Computed values

| crystal | space group | case | method | remark | result |
|---|---|---|---|---|---|
| TaWSe4 | C2/m | - | optB88-vdW | doubtful | average DOS within approximately ±0.4 eV of the Fermi level 0.461 states/eV per atom |
| HfZrTiN3 | P3m1 | P replacing N (next to 3 Ti and 3 Zr), substituted fraction x = 1/12 | DFT (PBEsol) | - | average DOS within approximately ±0.4 eV of the Fermi level 0.345 states/eV per atom |
| CuAl2-type CrSb2 | - | neutral Sb vacancy, simulation box of 24 atoms | DFT (r2SCAN) | - | average DOS within approximately ±0.4 eV of the Fermi level 0.547 states/eV per atom; spin polarisation in the vicinity of the Fermi level 17.95 %; net μ_spin per cell 24.86 Bohr magnetons; maximum local spin moment 3.418 Bohr magnetons |
| Fe3Ru | Pm-3m | - | revPBE | doubtful | average DOS within approximately ±0.4 eV of the Fermi level 1.520 states/eV per atom |
| Ti2AuCu | P4mm | Zr replacing Ti (next to 2 Au, 4 Cu and 8 Ti), doped with 25% zirconium | DFT (r2SCAN) | - | average DOS within approximately ±0.4 eV of the Fermi level 0.548 states/eV per atom |
| V2TaNbO8 | Pmm2 | - | DFT-LDA | - | average DOS within approximately ±0.4 eV of the Fermi level 0.389 states/eV per atom; spin polarisation in the vicinity of the Fermi level 51.89 %; maximum local spin moment 1.480 Bohr magnetons |
| PtNiCuAl3 | P4mm | neutral antisite Al on the Cu sublattice, simulation box of 24 atoms | DFT (PBEsol) | - | average DOS within approximately ±0.4 eV of the Fermi level 0.307 states/eV per atom |
| WP | P-6m2 | - | DFT (PBE) | - | average DOS within approximately ±0.4 eV of the Fermi level 0.390 states/eV per atom |
| NbCrN | P4/nmm | Cu substituting for Cr, under -1.2% of biaxial strain in the (001) plane, 25% Cu | DFT (PBEsol) | - | average DOS within approximately ±0.4 eV of the Fermi level 0.475 states/eV per atom |
| TiMoS2Se2 | P3m1 | - | GFN1-xTB (tight binding) | - | average DOS within approximately ±0.4 eV of the Fermi level 0.502 states/eV per atom |
| HfMoNi2Si8 | P2/m | - | DFT (PBE) | - | average DOS within approximately ±0.4 eV of the Fermi level 0.394 states/eV per atom |
| Hf3Zr2N5 | C2/m | Sc replacing Zr, substituted fraction x = 1/6 | DFT (r2SCAN) | - | average DOS within approximately ±0.4 eV of the Fermi level 0.293 states/eV per atom |